At the rev-vdW-DF2 level, the loss of one N atom from adsorbed N₂O to the Ru(0001) surface, leaving NO* and N* (remark: not checked against measurements) shows an energy of reaction with all species adsorbed separately of -2.16 eV.